First-principles data

| compound | space group | theory | result |
|---|---|---|---|
| CaCoP$_{4}$O$_{12}$ | C2/c, no. 15 | HSE06 hybrid DFT | computed minimum direct band gap 5.02 eV |
| (ClO$_{2}$)BF$_{4}$ | Cc, no. 9 | r2SCAN+rVV10 | computed minimum direct band gap 2.58 eV |
| Na$_{2}$LiMnF$_{6}$ | P2$_{1}$/c, no. 14 | HSE06 hybrid DFT | computed minimum direct band gap 3.58 eV |
| Ca$_{2}$LaSbO$_{6}$ | R$\bar{3}$, no. 148 | r2SCAN meta-GGA | computed minimum direct band gap 4.98 eV; computed E$_{g}$^SOC 4.64 eV |